LDA run on TaRu3 intermetallic, thin film exposing the (0001) face, about 9 Å thick, with Co for the outermost Ru finished: density of states within about 0.2 eV of the Fermi energy = 1.348 states/eV per atom, degree of spin polarisation around EF = -5.23 %, maximum local spin moment = 0.587 μ_B
r²SCAN+rVV10 run on LuNi intermetallic [Pnma], (010)-oriented surface, 4.0 Å film finished: density of states within about 0.2 eV of the Fermi energy = 0.466 states/eV per atom
LDA run on strontium palladium antimonide (SrPd2Sb) [Pnma], (100)-oriented surface, 11.6 Å film finished: density of states within about 0.2 eV of the Fermi energy = 0.559 states/eV per atom
TM run on SrLa4 intermetallic [I4/mmm] finished: density of states within about 0.2 eV of the Fermi energy = 1.525 states/eV per atom
HSE06 run on Ag7Cu2 intermetallic [C2/m] finished: density of states within about 0.2 eV of the Fermi energy = 0.228 states/eV per atom
HSE03 run on MnRhNiGa [F-43m], (110) surface, 6.2 Å film finished: density of states within about 0.2 eV of the Fermi energy = 0.347 states/eV per atom, degree of spin polarisation around EF = 16.02 %, maximum local spin moment = 4.378 μ_B
HSE06 run on PtNi4CuAl4 [Amm2], (010) surface, 3.8 Å film finished: density of states within about 0.2 eV of the Fermi energy = 0.396 states/eV per atom
HSE06 run on Zr3NiCu2Al3 [P-62m], (10-10) surface, 5.6 Å film finished: density of states within about 0.2 eV of the Fermi energy = 0.623 states/eV per atom
optB88-vdW run on zirconium molybdenum silicide (ZrMoSi) [Pnma], (001)-oriented surface, 16.3 Å film finished: density of states within about 0.2 eV of the Fermi energy = 0.570 states/eV per atom
PBEsol run on Y2Ni3Cu intermetallic [P63/mmc], (10-10)-oriented surface, 8.8 Å film finished: density of states within about 0.2 eV of the Fermi energy = 0.718 states/eV per atom
MS-B86bl run on hafnium nitride (HfN) [P63/mmc], (10-10)-oriented surface, 8.1 Å film (remark: doubtful) finished: density of states within about 0.2 eV of the Fermi energy = 0.331 states/eV per atom
r2SCAN run on Fe2Pt2Ni3 [C2/m], (100) surface, 12.2 Å film finished: density of states within about 0.2 eV of the Fermi energy = 0.805 states/eV per atom, degree of spin polarisation around EF = -62.75 %, maximum local spin moment = 3.278 μ_B